Computed values

## rhombohedral LaGaO$_3$ (R$\bar{3}$c, No. 167), +2.4% biaxial strain parallel to (0001)
HSE12s results
calculated band gap: 5.3 eV
measured: unstrained LaGaO3 (orthorhombic perovskite, Pnma): band gap 4.4 eV

## CdZn$_2$SeTe$_2$ (I$\bar{4}$m2, No. 119)
DFT (PBEsol) results
elastic Debye temperature: 208.3 K

## SrGeAs$_2$O$_8$ (C2/m, No. 12)
CAM-B3LYP results
volume: 13 Å³ per atom

## Rb$_2$AgRhH$_6$ (rubidium silver rhodium hydride) (P$\bar{3}$m1, No. 164), -4.5% biaxial strain parallel to (0001)
mBEEF results
volume: 15 Å³ per atom

## RbMgInBr$_6$ (rubidium magnesium indium bromide) (P312, No. 149), at the lattice parameters of RbCdInBr$_6$
B3PW91 results
calculated band gap: 4.2 eV

## Na$_2$SnTeO$_6$ (R3, No. 146), under uniaxial strain of -1% in the [0001] direction
MACE-MPA-0 (machine-learned potential) results
energy relative to the unstrained cell: 0.353 meV/atom
uniaxial stress, positive in tension: -0.842 GPa

## BeZnS$_2$ (beryllium zinc sulfide) (P$\bar{4}$m2, No. 115)
DFT (r2SCAN) results
remark: doubtful: two programs disagree under PBEsol
mean lattice thermal conductivity at 300 K: 27.37 W/(m K)
mean lattice thermal conductivity at 300 K with a single isotope of each element: 29.92 W/(m K)

## CaIn2Se4 (I422)
r2SCAN+D3(BJ)-ATM results
volume: 27 Å³ per atom

## AgMg$_2$GaS$_4$ (silver magnesium gallium sulfide) (I$\bar{4}$2m, No. 121)
DFT (r2SCAN) results
volume: 22 Å³ per atom

## BiO$_2$ (bismuth oxide) (C2/c, No. 15), under uniaxial strain of +2% in the [001] direction
DFT (PBEsol) results
remark: without LO-TO splitting
top optical phonon: 640 cm⁻¹

## KGeAs (P3m1, No. 156)
PBEsol+D3 results
lowest optical phonon at the zone centre (negative if imaginary): 96.88 cm⁻¹

## ZrSSe (P3m1, No. 156), +1% biaxial strain parallel to (0001)
DFT (LDA) results
energy relative to the unstrained cell: 1.733 meV/atom
mean in-plane stress, positive in tension: 1.485 GPa